rev-vdW-DF2 gives CH₃CH on Si-terminated h-MoSi₂(101̄1) (remark: this method missed its lab check) a formation energy w.r.t. CH₄(g) + H₂(g) of 0.97 eV. r2SCAN+rVV10//rev-vdW-DF2 gives atomic O adsorbed on Mo(110) precovered with 2.7 N(CH3)2 per nm² (1.12 nm² cell) (remark: the same calculation in rev-vdW-DF2 missed its lab check on clean surfaces) a formation energy w.r.t. H₂O(g) + H₂(g) of -1.96 eV and an adsorption energy difference from the bare surface (positive if weaker) of -0.05 eV. r2SCAN meta-GGA gives interstitial oxygen in amorphous indium gallium zinc oxide (In:Ga:Zn = 1:1:2) (at a site where it rests at charge 0 as a peroxide ion, with O bonded to Ga at 2.13 Å, Zn at 2.16 Å, In at 2.22 Å, and O bonded to Ga at 1.91 Å, Zn at 2.10 Å, Zn at 2.11 Å, Fermi level at the conduction band minimum, against ½O2) (remark: a learned potential made the glass; not checked against measurements, and a related check on crystals missed; a single hole may be bound too weakly; one site in one model) an E_form, charge state -1 of 0.41 eV. optB88-vdW//rev-vdW-DF2 predicts that CH3C adsorbed on Al/Rh-terminated RhAl(110) (remark: the same calculation in rev-vdW-DF2 missed its lab check) has a formation energy w.r.t. CH₄(g) + H₂(g) of 2.24 eV. r2SCAN meta-GGA gives N on O's site in amorphous In-Zn oxide (In:Zn = 2:1) (at an O site originally bonded to In at 2.07 Å, In at 2.15 Å, In at 2.23 Å, In at 2.52 Å, Fermi level at the conduction band minimum, against ½N2 and ½O2) (remark: a learned potential made the glass; not checked against measurements, and a related check on crystals missed; a single hole may be bound too weakly; one site in one model) an E_form, charge state 0 of 4.59 eV. r2SCAN+rVV10//rev-vdW-DF2 predicts that cyclo[CCHCHCHCHCH]* on Rh(111) (remark: the same calculation in rev-vdW-DF2 missed its lab check; the slab's lower magnetic state isn't used) has a formation energy w.r.t. CH₄(g) + H₂(g) of 5.66 eV. optB88-vdW//rev-vdW-DF2 predicts that CH2CNC adsorbed on Co(0001) (remark: the same calculation in rev-vdW-DF2 missed its lab check) has a formation energy taking CH₄(g), NH₃(g) and H₂(g) as reference states of 4.77 eV. rev-vdW-DF2 predicts that C2 adsorbed on the Ru(0001) surface precovered with 3.9 × 10^14 CN/cm² (1.02 nm² cell) (remark: this method missed its lab check on clean surfaces) has a formation energy w.r.t. CH₄(g) + H₂(g) of 3.63 eV and an adsorption energy difference from the bare surface (positive if weaker) of 0.68 eV.